With HSE06 hybrid DFT, we obtain for a Zn atom occupying an Al lattice site (ZnAl) (site 1 of 2) in Al4Hf2ZrC6 (space group R-3m, #166) (1 in every 16 substituted) a substitutional energy of 2.4 eV. With DFT (PBEsol), we obtain for a Ba atom occupying a K lattice site (BaK) (site 2 of 3) in RbK3Au2P2 (space group Pm, #6) (1 in every 12 substituted) (remark: doubtful) a substitutional energy of -0.2 eV.